Simulation summary

We ran HSE06 hybrid DFT on interstitial Cl in B4C (Cm) (with the pure elements as reservoirs) (remark: a lower state may be missing; not checked against measurements) and found that its formation energy with Fermi level in mid gap is 7.20 eV, its most stable charge with Fermi level in mid gap is 1 e and its formation energy with Fermi level at valence band top (charge +1) is 5.30 eV.
When a Ni atom occupying a Si lattice site in 4H-carborundum (2b site, 4 C neighbours, mean distance 1.89 Å, μi = μi(elemental phase)) is calculated with HSE06 hybrid DFT (remark: a hybrid suits this metal reservoir poorly; not checked against measurements), the formation energy with Fermi level in mid gap is 3.90 eV, the most stable charge with Fermi level in mid gap is -1 e, the formation energy with Fermi level at valence band top (charge +1) is 4.21 eV, the formation energy with Fermi level at valence band top (charge 0) is 4.62 eV, the formation energy with Fermi level at valence band top (charge -1) is 5.47 eV and the formation energy with Fermi level at valence band top (charge -2) is 7.75 eV.
When a Sb atom occupying a Cd lattice site in wurtzite cadmium monosulfide (chemical potentials referenced to the elemental phases) is calculated with HSE06 hybrid DFT (remark: not checked against measurements), the formation energy with Fermi level in mid gap is 2.02 eV, the most stable charge with Fermi level in mid gap is 1 e, the formation energy with Fermi level at valence band top (charge +3) is 0.17 eV, the formation energy with Fermi level at valence band top (charge +2) is 0.45 eV and the formation energy with Fermi level at valence band top (charge +1) is 0.90 eV.
We ran rev-vdW-DF2 with HSE06 band edges on F in an interstitial position in 2H-molybdenum(IV) telluride (chemical potentials referenced to the elemental phases) (remark: a lower state may be missing; not checked against measurements) and found that its formation energy with Fermi level in mid gap is -1.96 eV and its most stable charge with Fermi level in mid gap is -1 e.
When a S atom occupying a Te lattice site in alpha-germanium(II) telluride (R3m, No. 160) (chemical potentials referenced to the elemental phases) is calculated with HSE06 hybrid DFT (remark: not checked against measurements), the formation energy with Fermi level in mid gap is -0.07 eV, the most stable charge with Fermi level in mid gap is 0.00 e and the formation energy with Fermi level at valence band top (charge 0) is -0.07 eV.
When N on O's site in MgAl2O4 spinel (Fd-3m) (with the pure elements as reservoirs) is calculated with rev-vdW-DF2 with HSE06 band edges (remark: not checked against measurements), the formation energy with Fermi level in mid gap is 5.35 eV and the most stable charge with Fermi level in mid gap is -1 e.
When a Ti atom occupying a B lattice site in BN (boron nitride) (F-43m, No. 216) (chemical potentials referenced to the elemental phases) is calculated with rev-vdW-DF2 with HSE06 band edges (remark: not converged with the cell's size; not checked against measurements), the formation energy with Fermi level in mid gap is 5.77 eV and the most stable charge with Fermi level in mid gap is 1 e.
We ran HSE06 hybrid DFT on a Mn atom occupying a Zn lattice site in ZnInGaO4 (IGZO) (R3m, No. 160) (chemical potentials referenced to the elemental phases) (remark: a hybrid suits this metal reservoir poorly; not checked against measurements) and found that its formation energy with Fermi level in mid gap is -1.87 eV, its most stable charge with Fermi level in mid gap is 1 e, its formation energy with Fermi level at valence band top (charge +3) is -4.60 eV, its formation energy with Fermi level at valence band top (charge +2) is -4.11 eV, its formation energy with Fermi level at valence band top (charge +1) is -3.38 eV and its formation energy with Fermi level at valence band top (charge 0) is -1.20 eV.
We ran r2SCAN with HSE06 band edges on a Cl atom occupying an O lattice site in α-aluminum(III) oxide (chemical potentials referenced to the elemental phases) (remark: not converged with the cell's size; not checked against measurements) and found that its formation energy with Fermi level in mid gap is 6.24 eV and its most stable charge with Fermi level in mid gap is 1 e.
When a Mo atom occupying a W lattice site in 2H-tungsten(IV) sulfide (chemical potentials referenced to the elemental phases) is calculated with HSE06 hybrid DFT (remark: a hybrid suits this metal reservoir poorly; not checked against measurements), the formation energy with Fermi level in mid gap is -0.21 eV, the most stable charge with Fermi level in mid gap is 0.00 e and the formation energy with Fermi level at valence band top (charge 0) is -0.21 eV.
We ran r2SCAN+rVV10 with HSE06 band edges on Na in an interstitial position in sphalerite zinc telluride (chemical potentials referenced to the elemental phases) (remark: a lower state may be missing; not checked against measurements) and found that its formation energy with Fermi level in mid gap is -0.17 eV and its most stable charge with Fermi level in mid gap is 1 e.
When Ga on B's site in zinc-blende BP (F-43m) (with the pure elements as reservoirs) is calculated with HSE06 hybrid DFT (remark: not checked against measurements), the formation energy with Fermi level in mid gap is 2.04 eV, the most stable charge with Fermi level in mid gap is 0.00 e and the formation energy with Fermi level at valence band top (charge 0) is 2.04 eV.
When an O atom occupying a S lattice site in 3R-moly disulfide (R3m, No. 160) (site 3a, first shell 3 × Mo at 2.40 Å on average, μi = μi(elemental)) is calculated with r2SCAN+rVV10 with HSE06 band edges (remark: not checked against measurements), the formation energy with Fermi level in mid gap is -1.23 eV and the most stable charge with Fermi level in mid gap is 0.00 e.
We ran rev-vdW-DF2 with HSE06 band edges on a Si atom occupying an O lattice site in ceria (ceric oxide) (chemical potentials referenced to the elemental phases) (remark: an unsure finite-size correction; not checked against measurements) and found that its formation energy with Fermi level in mid gap is -0.30 eV and its most stable charge with Fermi level in mid gap is 6 e.
When a Pb atom occupying a Ga lattice site in beta-gallium sesquioxide (C2/m, No. 12) (4i Wyckoff site, 6 O neighbours, mean distance 2.00 Å, chemical potentials set to the elemental phases) is calculated with HSE06 hybrid DFT (remark: not checked against measurements), the formation energy with Fermi level in mid gap is 3.38 eV, the most stable charge with Fermi level in mid gap is 1 e, the formation energy with Fermi level at valence band top (charge +1) is 1.27 eV and the formation energy with Fermi level at valence band top (charge -1) is 8.09 eV.
When Mg in an interstitial position in zinc-blende gallium monoarsenide (chemical potentials referenced to the elemental phases) is calculated with HSE06 hybrid DFT (remark: a lower state may be missing; not checked against measurements), the formation energy with Fermi level in mid gap is 1.27 eV, the most stable charge with Fermi level in mid gap is 2 e and the formation energy with Fermi level at valence band top (charge +2) is -0.09 eV.
When La on Cd's site in wurtzite CdSe (P63mc) (with the pure elements as reservoirs) is calculated with HSE06 hybrid DFT (remark: a hybrid suits this metal reservoir poorly; not checked against measurements), the formation energy with Fermi level in mid gap is -2.96 eV, the most stable charge with Fermi level in mid gap is 1 e and the formation energy with Fermi level at valence band top (charge +1) is -3.75 eV.
We ran HSE06 hybrid DFT on Zr on Al's site in wurtzite AlN (P63mc) (with the pure elements as reservoirs) (remark: a hybrid suits this metal reservoir poorly; not checked against measurements) and found that its formation energy with Fermi level in mid gap is 0.90 eV, its most stable charge with Fermi level in mid gap is 1 e, its formation energy with Fermi level at valence band top (charge +1) is -1.90 eV, its formation energy with Fermi level at valence band top (charge 0) is 2.67 eV and its formation energy with Fermi level at valence band top (charge -1) is 7.88 eV.
When a Na atom occupying a Ga lattice site in ordered Ga0.125Al0.875N (Cm, No. 8) (ordered alloy, chemical potentials referenced to the elemental phases) is calculated with r2SCAN with HSE06 band edges (remark: not checked against measurements), the formation energy with Fermi level in mid gap is 3.94 eV and the most stable charge with Fermi level in mid gap is -2 e.
When an Al atom occupying a Zr lattice site in tetragonal zirconium(IV) oxide (chemical potentials referenced to the elemental phases) is calculated with r2SCAN with HSE06 band edges (remark: not checked against measurements), the formation energy with Fermi level in mid gap is 3.08 eV and the most stable charge with Fermi level in mid gap is -1 e.
We ran r2SCAN with HSE06 band edges on interstitial As in rutile SnO2 (P42/mnm) (with the pure elements as reservoirs) (remark: a lower state may be missing; an unsure finite-size correction; the guest may have taken a host atom's site; not checked against measurements) and found that its formation energy with Fermi level in mid gap is 1.48 eV and its most stable charge with Fermi level in mid gap is 3 e.
We ran HSE06 hybrid DFT on a Sb atom occupying a Sc lattice site in ordered Sc0.125Al0.875N (Cm, No. 8) (ordered alloy, chemical potentials referenced to the elemental phases) (remark: a hybrid suits this metal reservoir poorly; not checked against measurements) and found that its formation energy with Fermi level in mid gap is 5.69 eV, its most stable charge with Fermi level in mid gap is 2 e, its formation energy with Fermi level at valence band top (charge +2) is 0.31 eV, its formation energy with Fermi level at valence band top (charge 0) is 7.25 eV, its formation energy with Fermi level at valence band top (charge -1) is 12.11 eV and its formation energy with Fermi level at valence band top (charge -2) is 17.13 eV.
We ran rev-vdW-DF2 with HSE06 band edges on interstitial Ta in 2H-MoSe2 (P63/mmc) (with the pure elements as reservoirs) (remark: a lower state may be missing; not checked against measurements) and found that its formation energy with Fermi level in mid gap is 4.44 eV and its most stable charge with Fermi level in mid gap is 2 e.
We ran r2SCAN with HSE06 band edges on Sn on Al's site in InAl7N8 (Cm) (an ordered alloy, on the 2a site with 4 N neighbours at a mean 1.91 Å, with the pure elements as reservoirs) (remark: not checked against measurements) and found that its formation energy with Fermi level in mid gap is 3.61 eV and its most stable charge with Fermi level in mid gap is 1 e.
When a Li atom occupying a Ti lattice site in rutile (titanium(IV) oxide) (chemical potentials referenced to the elemental phases) is calculated with r2SCAN with HSE06 band edges (remark: not checked against measurements), the formation energy with Fermi level in mid gap is 5.91 eV and the most stable charge with Fermi level in mid gap is -3 e.
We ran rev-vdW-DF2 with HSE06 band edges on a Ta atom occupying a Sb lattice site in rhombohedral diantimony tritelluride (chemical potentials referenced to the elemental phases) (remark: an unsure finite-size correction; not checked against measurements) and found that its formation energy with Fermi level in mid gap is 0.47 eV and its most stable charge with Fermi level in mid gap is 2 e.
We ran r2SCAN with HSE06 band edges on a Zn atom occupying a Ge lattice site in rutile germanium(IV) oxide (P4_2/mnm, No. 136) (chemical potentials referenced to the elemental phases) (remark: not checked against measurements) and found that its formation energy with Fermi level in mid gap is 3.51 eV and its most stable charge with Fermi level in mid gap is -2 e.
We ran HSE06 hybrid DFT on Er on Ge's site in diamond-cubic Ge (Fd-3m) (with the pure elements as reservoirs) (remark: an unsure finite-size correction; the guest's 4f shell is frozen; not checked against measurements) and found that its formation energy with Fermi level in mid gap is 1.40 eV, its most stable charge with Fermi level in mid gap is -1 e and its formation energy with Fermi level at valence band top (charge -1) is 1.78 eV.
When an As atom occupying a Si lattice site in alpha-quartz silicon(IV) oxide (chemical potentials referenced to the elemental phases) is calculated with HSE06 hybrid DFT (remark: not checked against measurements), the formation energy with Fermi level in mid gap is 6.74 eV, the most stable charge with Fermi level in mid gap is 1 e, the formation energy with Fermi level at valence band top (charge +1) is 2.83 eV and the formation energy with Fermi level at valence band top (charge -1) is 11.56 eV.
When a Zr atom occupying an Y lattice site in YAl3N4 (Cm, No. 8) (ordered alloy, chemical potentials referenced to the elemental phases) is calculated with r2SCAN with HSE06 band edges (remark: not checked against measurements), the formation energy with Fermi level in mid gap is -1.35 eV and the most stable charge with Fermi level in mid gap is 1 e.
When interstitial Li in zinc-blende GeSi (F-43m) (with the pure elements as reservoirs) is calculated with HSE06 hybrid DFT (remark: a lower state may be missing; not checked against measurements), the formation energy with Fermi level in mid gap is 0.11 eV, the most stable charge with Fermi level in mid gap is 1 e and the formation energy with Fermi level at valence band top (charge +1) is -0.43 eV.
We ran rev-vdW-DF2 with HSE06 band edges on a Zr atom occupying an In lattice site in ordered In0.75Al0.25As (P-43m, No. 215) (ordered alloy, chemical potentials referenced to the elemental phases) (remark: not checked against measurements) and found that its formation energy with Fermi level in mid gap is -0.32 eV and its most stable charge with Fermi level in mid gap is 1 e.